First-principles data

CSi5 in Imm2; WC (remark: doubtful: it includes the strain energy of another functional's geometry); formation energy per atom: 0.12 eV atom⁻¹
Sn4CGe3 in Amm2; MACE-MPA-0 (machine-learned potential); V/N: 25.8 Å^3/atom
Ge3Zr2TiO9 in Amm2; PBE0; calculated E_g^dir: 4.702 eV
HfZrO4 in Pc; GW (G₀W₀@PBEsol); calculated E_g^dir: 5.866 eV
LaAs2AlO6 in R3, at a pressure of 7.5 GPa; PET-OMat-S (machine-learned potential); V/N: 12.6 Å^3/atom
In2PdSn in P3m1; SevenNet-l3i5 (machine-learned potential) (remark: without LO-TO splitting); maximum zone-center phonon frequency (no LO-TO splitting): 158 cm-1
SnGeSi2O8 in Cmm2, ε_biax = +1.6% in the (100) plane, all other strains zero; PBEsol+D3; directionally averaged hole effective mass (harmonic mean): 1.428 m_0
In3Ge2 in R-3m; r2SCAN+rVV10; calculated band gap E_g: 0.00 eV